Calculated properties

Formula, Symmetry, System, Theory, Remark, Result
h-BN, "P6_3/mmc, no. 194", "Mg(B)-H(i) associate, measured lattice, +1 charge state, C1 (approximately Cs) symmetry", DFT (PBEsol), -, bond length H-N (at the defect) 1.031 Å; distance H···N (to the nearest acceptor that the defect's H faces) 2.172 Å
"the aqueous conversion of [Ni(H2O2)(O2)(H2O)4]⁺ (octahedral, quartet, ligand bound by 1 O and 1 OH, protonated at O and coordinated O) to [Ni(H2O2)(O2)(H2O)3]⁺ (square pyramidal, doublet, ligand bound by 1 O and 1 OH, protonated at O and coordinated O)", -, "balanced by liquid water; ligand, in any protonation state: peroxide", ωB97M-V/SMD//B3LYP-D4 with no outer waters, "not checked against measurements; a ligand is largely a radical, so the oxidation state is only formal", standard Gibbs energy change at 25 °C 51.8 kJ/mol
a-InGaZnO (In:Ga:Zn = 4:1:1), -, "O atom (bonded to 3 In and 1 Ga; to 2 In and 1 Ga without the defect; 3.44 Å from the defect) at interstitial H (charge +1; as a hydroxyl; nearest metals Ga at 2.7 Å, In at 2.7 Å, In at 2.8 Å, In at 2.9 Å and In at 3.0 Å)", HSE06 on r²SCAN geometries, such values missed their lab check; a learned potential made the glass; includes a lasting rearrangement of the glass, quadrupole coupling C_Q of ¹⁷O -2.30 MHz
amorphous In-Ga-O with In:Ga = 1:2, -, "O atom (bonded to 2 In and 1 Ga; 3.84 Å from the defect) at interstitial H (charge -1; as a hydroxyl; nearest metals Ga at 2.5 Å, In at 2.7 Å, Ga at 3.1 Å, In at 3.2 Å and Ga at 3.2 Å)", DFT (r2SCAN), "not checked against measurements; a learned potential made the glass; the structure isn't a minimum in HSE06; metals trap two of the electrons, and in HSE06 such forms are almost never as stable as charge +1; includes a lasting rearrangement of the glass; without the cell's charged background, about 0.2 eV higher per unit of positive charge; with the core hole its sign may differ", initial-state O 1s binding-energy shift (relative to its element's mean in the defect-free film) -0.20 eV; initial-state O 1s binding-energy shift (relative to the same atom without the defect) -0.01 eV
*SiH3CH3 decomposition to *CH3 + *SiH3 over the Si-terminated (10-12) facet of TaSi2 already covered by 6.5 I adatoms per nm², -, surface cell area 1.53 nm², optB88-vdW//rev-vdW-DF2, "the same calculation in rev-vdW-DF2 missed its lab check on clean surfaces' barriers; the surface itself rearranges; an adsorbed state may be short-lived; the barrier may be far too high, as the path may not begin at the reactant's lowest pose; the search may have missed a lower arrangement of the layer; only an estimate, as no saddle converged", activation barrier from the adsorbed reactant 2.23 eV
monoclinic ZrO2, P21/c, "Ir on Zr's site, charge +2, spin 3/2, about C1 symmetry, nucleus: Ir with 6 O at 1.87 to 2.01 Å, part of the defect and with the most spin", DD-PBE0 on HSE06 geometries, -, net spin on the atom (in its Voronoi cell) 1.607 electrons
4H-SiC, "P6_3mc, no. 186", "vanadium replacing silicon neighboring a carbon vacancy defect, 4H polytype, charge +2, spin 1/2, on the hexagonal site of C and the quasi-cubic site of Si, about Cs symmetry, nucleus: C with 3 Si at 1.89 to 1.90 Å and 1 V at 2.06 Å, 2.06 Å from the atom with the most spin", r²SCAN on HSE06 geometries, -, net spin on the atom (in its Voronoi cell) -0.006 electrons
a single Zn adatom at a B step (with a triangular microfacet) of Au(111), -, -, transition-state theory on PBEsol with r²SCAN+rVV10's prefactor, "the same calculation in r2SCAN+rVV10 missed its lab check on barriers; only a scale, as the barrier is under 3 kT", rate per path of descending the step by a hop (400 °C) 1.3e+11 s⁻¹
"monoclinic HfO2, space group P21/c, doped with gadolinium (6.25% of cation sites) and containing 1.56% compensating oxygen vacancies", -, "Hf30Gd2O63 SQS supercell, one configuration, matched to the polar phase's (111) plane at +1% biaxial strain, own lowest-energy orientation", r²SCAN+rVV10, not checked against measurements; the monoclinic phase is strongly distorted, energy relative to the polar Pca21 film 52.1 meV per formula unit
Si0.5Ge0.5(100)-(2×1):H (one H per dimer atom), -, "etch step H2O2(g) → H2O (near the surface, with no covalent bond to it) + O (on a further Ge and its neighbour Si), with the surface's Ge-Si parted (the first reaction of H2O2 near the Si-Si back bond of (*GeH)(*Si)2SiH), near the site: one Si that starts bonded to Si at 2.35, Ge at 2.38, Ge at 2.40 and Ge at 2.41 Å, 1.22 nm² cell", RPBE//r²SCAN+rVV10, r2SCAN+rVV10 missed its lab check on barriers; a structure isn't fully relaxed; another bond may react more easily; one random arrangement of the alloy, activation barrier (from the adsorbed state) 0.67 eV; transition-state energy (relative to the separated reactants) 0.79 eV; reverse barrier 2.68 eV; overall barrier (largest rise from any state to a later one) 0.79 eV
a-InGaZnO (In:Ga:Zn = 2:1:2), -, "O atom (bonded to 2 In and 1 Zn; 3.33 Å from the defect) at two interstitial H from a split H2 (charge 0; as one H on metal and a hydroxyl; the metals nearest to either H are Zn at 1.6 Å, In at 2.7 Å, In at 2.8 Å, Zn at 2.8 Å and In at 3.1 Å)", DFT (r2SCAN), such values missed their lab check; a learned potential made the glass, quadrupole coupling C_Q of ¹⁷O 5.85 MHz; field-gradient asymmetry η 0.68
Zr at the coincidence interface of Rh(111) with Al-terminated α-Al2O3(0001), -, "one solute atom per 0.75 nm², matched at 3:1 surface cells, rotated by 30°, Al2O3 strained by -2.2% and -2.2%", DFT (r2SCAN), "not checked against measurements; an idealized interface, with no sites tried inside the Al2O3; the cell's two interfaces act on each other across the thin layer; a lower structure may exist; a lower, rearranged form isn't counted; the host has moments that may be an artifact", free-surface segregation energy from a substitutional site in bulk Rh (negative if bound) (solute on the Rh fracture surface) -0.40 eV
adsorbate-free Cu(111), -, "C atom (bonded to 3 H and O; C-O 1.42 Å; one of 2 alike) of intact adsorbed Al(OMe)3, coverage 1.14 × 10¹⁴ cm⁻²", r²SCAN ΔSCF on r²SCAN+rVV10 geometries, "its lab check passed, but had no case like this", "core-level C 1s binding energy (from the Fermi level, calibrated to one measured line) 285.76 eV"
stibnite Sb2S3, "Pnma, no. 62", "Mg(i) defect, chemical potentials referenced to the elemental phases", rev-vdW-DF2 with HSE06 band edges, a lower state may be missing; not checked against measurements, formation energy with Fermi level in mid gap -1.61 eV; most stable charge with Fermi level in mid gap 2 e
low-density non-crystalline InGaZnO4 (mass density 5.53 g/cm³), -, "H atom (neighbours In at 1.80 Å (which has 4 O), In at 2.04 Å (3 O); nearest O at 2.82 and 2.86 Å) at an O vacancy holding one H (charge 0; as H on metal; the missing O was bonded to 4 In; nearest metals In at 2.2 Å, In at 2.3 Å, In at 2.6 Å, In at 2.7 Å and Ga at 3.6 Å)", LAK on r²SCAN geometries, a learned potential made the glass; this form is never the stable one in HSE06, net s spin on the atom (in its PAW sphere) 0.005 electrons
amorphous In-Ga oxide (In:Ga = 2:1), -, "O atom (bonded to 4 In; 1.94 Å from the defect) at an O vacancy (charge +2; the missing O was bonded to 2 In and 1 Ga; nearest metals In at 2.0 Å, In at 2.1 Å, Ga at 2.4 Å, In at 2.9 Å and Ga at 3.4 Å)", LAK on r²SCAN geometries, such values missed their lab check; a learned potential made the glass; includes a lasting rearrangement of the glass, quadrupole coupling C_Q of ¹⁷O -2.18 MHz